- SiSe₂ [Pa3̄]: HSE06+D3(BJ) density of states within about 0.4 eV of the Fermi level 0.245 states/eV per atom